First-principles data

* rutile titanium dioxide, manganese-for-titanium substitution, total magnetic moment 3 μB for q = 0 and 4 μB for q = -1: r²SCAN + one-dimensional multiphonon theory with HSE06 coupling (remark: depends on the cell's size; the host also self-traps holes; other routes probably dominate; such values missed their lab check badly, and real capture can be far faster) hole capture cross section by direct multiphonon emission at 300 K for the defect in charge state -1 1.5e-20 cm²
* 3C-silicon carbide, lead-for-carbon substitution, 300 K, defect conc. 1E20/cm3, q = +3, 3 unpaired e⁻, relaxation-time approx., excl. free-carrier scattering: PBEsol (partly with r²SCAN force constants) + T-matrix and Boltzmann transport (remark: the same calculation in r2SCAN missed its lab check on dopants that give free carriers; the defect's scattering is probably a little low; leaves out scattering by the defect's spin or reorientation; from a small supercell, whose images affect the defect strongly) upper cutoff frequency for 50% of the cumulative phonon thermal conductivity 5.3 THz, phonon mean free path at 50% cumulative thermal conductivity 150 nm
* ZrF<sub>4</sub> (β polymorph), (100) surface, reaction Zr(tfac)2* + 2 F* → Zr vacancy + ZrF2(tfac)2(g) (tfac = trifluoroacetylacetonate) at a top Zr atom (originally bonded to 6 F), 1.54 nm² surface cell: RPBE//r²SCAN+rVV10 (remark: not checked against measurements; a state may be metastable; crowded by its periodic images) energy required for desorption of the etch product -0.48 eV
* In-Ga-Zn oxide (amorphous, 2:3:1 metal atomic ratio), In atom (neighbours O at 2.06, 2.19, 2.21 and 2.39 Å; H at 1.77 Å; nearest metal Zn at 3.18 Å; 1.72 Å from the defect) at an O vacancy holding one H (charge +1; as H on metal; the missing O was bonded to 1 In, 1 Ga and 1 Zn; nearest metals In at 1.7 Å, Zn at 2.1 Å, Ga at 2.4 Å, In at 3.2 Å and In at 3.4 Å): LAK on r²SCAN geometries (remark: such values missed their lab check, which had only other elements; a learned potential made the glass; includes a lasting rearrangement of the glass) ¹¹⁵In quadrupolar coupling constant C_Q -365 MHz, electric field gradient asymmetry parameter 0.49
* reaction Ti(N(CH3)2)2Cl2* → Ti(N(CH3)2)2Cl* + Cl* on Si/Ti-terminated C54-TiSi2(131) (axes a < b < c): RPBE//rev-vdW-DF2 (remark: this method puts whole depositions too far uphill) reaction energy for separately adsorbed reactants and products -1.30 eV
* uncovered (110) face of molybdenum, band of the umbrella of CH3 bonded to three Mo (one mode per cell) at the reacting site after the step Pt(MeCp)Me3 → Pt(MeCp)Me2* + Me*, cell area 1.1 nm²: r²SCAN+rVV10 (remark: not checked against measurements; other bonds also changed, which the equation doesn't show; the product may have lower forms) out-of-plane IR intensity per cell 5.2 km/mol
* amorphous Ga-Zn mixed oxide with a molar Ga-to-Zn ratio of 2:1, Zn atom (neighbours O at 1.93, 1.96 and 2.00 Å; H at 1.65 Å; nearest metal Ga at 2.81 Å; 1.65 Å from the defect) at interstitial H (charge -1; as H on metal; nearest metals Zn at 1.7 Å, Ga at 1.7 Å, Ga at 2.8 Å, Ga at 3.0 Å and Ga at 3.4 Å): r²SCAN (remark: not checked against measurements; a learned potential made the glass; usually not the lowest form at this charge; without the cell's charged background, about 0.2 eV higher per unit of positive charge; with the core hole its sign may differ) initial-state contribution to the Zn 1s binding energy shift from the average over Zn atoms in the defect-free film 1.05 eV, initial-state Zn 1s core-level shift (CLS) from the same atom's binding energy in the pristine structure 0.60 eV
* Zn-doped GaAlAs<sub>2</sub> (P-4m2, 1.4×10²¹ cm⁻³, 12.5% of Al sites substituted), chemically ordered alloy, periodic neutral impurities, r2SCAN lattice of the undoped host: r²SCAN (remark: not checked against measurements) mean normal strain (ε<sub>xx</sub> + ε<sub>yy</sub> + ε<sub>zz</sub>)/3 on freeing the cell -0.056 %, (c − c₀)/c₀ expected on cell optimisation -0.017 %, lattice strain ε<sub>⊥c</sub> for an unconstrained cell -0.076 %, lattice strain Δa/a<sub>0</sub> normalised by the number of dopant atoms per unit volume -0.41 Å3, computed bandgap shift caused solely by the dopants' lattice strain 0.004 eV
* gas-phase proton-transfer reaction SiH<sub>2</sub>ClOCH<sub>3</sub> + CH<sub>3</sub>OH → SiH<sub>2</sub>(OCH<sub>3</sub>)<sub>2</sub> + HCl: CCSD(T)//ωB97X-D3(BJ) H(products) − H(reactants) at 298 K -11.2 kJ mol⁻¹
* reaction Mo(CH3NCH2)(N(CH3)2)* → Mo(N(CH3)2)* + CH3NCH2* on Mo/Si-terminated tetragonal MoSi2(110): RPBE//rev-vdW-DF2 (remark: the saddle has no imaginary mode on a rigid slab; a much lower path may exist) energy barrier for the surface reaction from the adsorbed initial state 1.29 eV
* In-Ga-Zn oxide (amorphous, 5:1:3 metal atomic ratio), In atom (bonded to 6 O; 3.92 Å from the defect) at interstitial H (charge +1; as a hydroxyl; nearest metals In at 2.5 Å, Ga at 2.5 Å, Zn at 2.9 Å, In at 2.9 Å and In at 3.1 Å): HSE06 on r²SCAN geometries (remark: such values missed their lab check, which had only other elements; a learned potential made the glass; includes a lasting rearrangement of the glass) ¹¹⁵In quadrupolar coupling constant C_Q -373 MHz
* bare TiN(100) surface, C atom (in C2H6N; bonded to 3 H and N; one of 2 alike) of the adsorbed product of the step Hf(NMe2)4 → Hf(NMe2)3* + NMe2*, areal coverage of 0.86 per square nanometer: RPBE ΔSCF on r²SCAN+rVV10 geometries (remark: not checked against measurements; the program warned about the relaxation's electronic state; the product may have lower forms; the hole is probably overscreened in this small cell) core-level C 1s binding-energy shift (relative to C bonded to 3 H and N in gaseous Hf(NMe2)4, a mean over 8 such atoms, after adding the adsorbate-free surface's work function) -2.11 eV
* an extra Ir atom in amorphous SnO2, Fermi level at mid-gap: DD-PBE0 on r²SCAN geometries (remark: not checked against measurements; a learned potential made the glass; no lower charge was tried; the cell was lower at charge 0, +1, +2 and +3, which isn't counted; charge or spin leaves the guest in some cells; an electronic state is unsure) minimum-energy charge state q -1 e
* Ga<sub>3</sub>AlP<sub>4</sub> (P-43m, No. 215), manganese-for-gallium substitution, atomically ordered alloy: HSE06 nearest-neighbour Mn–P distance, charge state +1 2.37 Å, distance of the Mn atom from the lattice site, charge +1 0.05 Å, nearest-neighbour Mn–P distance, charge state 0 2.40 Å, distance of the Mn atom from the lattice site, charge 0 0.00 Å, nearest-neighbour Mn–P distance, charge state -1 2.43 Å, distance of the Mn atom from the lattice site, charge -1 0.00 Å
* HfS2 (P-3m1), 1T polytype, in tension along [2-1-10], other stresses relaxed: r²SCAN+rVV10 Hf-S bond length (most elongated bond of this type) under a tensile strain of 0% 2.540 Å, Hf-S bond length (most elongated bond of this type) under a tensile strain of 1% 2.546 Å, Hf-S bond length (most elongated bond of this type) under a tensile strain of 2.5% 2.556 Å, Hf-S bond length (most elongated bond of this type) under a tensile strain of 5% 2.573 Å, Hf-S bond length (most elongated bond of this type) under a tensile strain of 7.5% 2.592 Å, Hf-S bond length (most elongated bond of this type) under a tensile strain of 10% 2.611 Å
* amorphous In-Ga mixed oxide with a molar In-to-Ga ratio of 1:2, Ga atom (bonded to 6 O; 3.63 Å from the defect) at an O vacancy holding one H (charge -1; as H on metal; the missing O was bonded to 1 In and 2 Ga; nearest metals Ga at 1.8 Å, In at 2.1 Å, Ga at 2.4 Å, In at 3.0 Å and Ga at 3.6 Å): HSE06 on r²SCAN geometries (remark: such values missed their lab check; a learned potential made the glass; it may ionize in a larger cell; metals trap two of the electrons, and in HSE06 such forms are almost never as stable as charge +1) C_Q (e²qQ/h) of ⁷¹Ga 13.5 MHz